Computed values

According to DFT (PBEsol), a neutral vacant Co site (VCo) (site 2 of 3) in Co7RuSi8 (R3, rhombohedral) (32-site supercell, all Δμ = 0 relative to the elemental phases) has a ΔE_f of 1.56 eV.